Calculated properties

According to DFT-r2SCAN, the recoil ejection of N from the surface of bare θ-TaN(0001), ending in Ta (N recoil perpendicular to and away from the surface, site 1.47 Å below the outermost atom, 6 N–Ta surface bonds, cell area 0.89 nm², 0 K) has a mean nitrogen-tantalum bond length to the surface before the kick of 2.23 angstrom, a Bader partial charge on the recoil nitrogen atom before it is kicked of -1.59 e and a mean partial charge from Bader analysis on the tantalum attached to it before momentum transfer of 1.20 e.